formula & symmetry & system & lab value & theory & remark & ionization potential [eV] \\
\hline
PtSbP & No. 198 & (100) slab & - & r²SCAN & - & 5.05 \\
Ag3Pb2Ge3P6 & No. 217 & (110) slab & - & r²SCAN & - & 4.63 \\
In4GeS4 & No. 205 & (111) slab & - & r²SCAN & - & 5.62 \\
Ca3LaSb3 & No. 148 & (0001) slab & - & r2SCAN+rVV10 & - & 4.15 \\
Be4GeN4 & No. 137 & (001) slab & - & r²SCAN & - & 4.88 \\
KBiNiO3 & P21/m & (001) surface, no spin & - & r²SCAN & - & 2.68 \\
copper chromate & No. 63 & (010) slab & - & r2SCAN+U & - & 8.49 \\
PbO & I41/a & (101) surface & - & r²SCAN & - & 4.38 \\
aluminium monoselenide & No. 190 & (0001) slab & - & r2SCAN+rVV10 & - & 5.85 \\
ordered Ge0.75Si0.25O2 & No. 14 & (111) slab & - & r²SCAN & - & 8.26 \\
OsSi2P4 & P21 & (102) surface & - & r²SCAN & - & 5.31 \\
Na3Ge5SbO14 & No. 150 & (10-12) slab & - & r²SCAN & - & 5.99 \\
orthorhombic praseodymium orthoaluminate & - & (121) slab & - & r²SCAN & 4f levels left out & 6.60 \\
SnSi2N4 & No. 148 & (11-20) slab & - & r²SCAN & - & 5.59 \\
Ca3MoO6 & R-3 & (21-34) surface & - & r²SCAN & - & 4.58 \\
K2Li2Zn3S5 & No. 82 & (001) slab & - & r²SCAN & - & 3.68 \\
molybdic oxide & No. 62 & (101) slab & MoO3 (phase not stated): ionisation energy 9.6 eV (100 A film evaporated in situ on MAPbI3, UPS) & r2SCAN+U & - & 8.60 \\
Na3Mg2SbO6 & No. 12 & (131) slab & - & r²SCAN & - & 4.80 \\
Ge11S2 & No. 63 & (010) slab & - & r²SCAN & - & 5.23 \\
Li4MgGa2SnO8 & No. 96 & (100) slab & - & r²SCAN & - & 5.95 \\
Ruddlesden-Popper Ca3Ti2O7 & - & (100) slab & - & r²SCAN & - & 4.63 \\
InGaAl2O6 & No. 15 & (100) slab & - & r²SCAN & - & 7.61 \\
WSi2N4 & No. 194 & (0001) slab & - & r²SCAN & - & 5.32 \\
Bi2TeS2 & No. 150 & (0001) slab & - & r2SCAN+rVV10 & - & 6.36 \\
Li4CdTe3 & No. 20 & (100) slab & - & r2SCAN+rVV10 & - & 4.53 \\
SrGa2SeS3 & No. 70 & (211) slab & - & r²SCAN & - & 5.59 \\
Ca9As2Se6 & Cmcm & (130) surface & - & r²SCAN & - & 3.95 \\
RaCN2 & No. 166 & (01-12) slab & - & r2SCAN+rVV10 & - & 3.90 \\
Ba2Ca2LaFe5O13 & Ima2 & (010) surface & - & r2SCAN+U & - & 5.08 \\
inverse spinel magnesium indate & No. 91 & (110) slab & - & r²SCAN & - & 6.13 \\
corundum-type Mg4Ta2O9 & P-3c1 & (0001) surface & - & r²SCAN & - & 5.66 \\
YAgTe2 & No. 113 & (001) slab & - & r²SCAN & - & 5.30 \\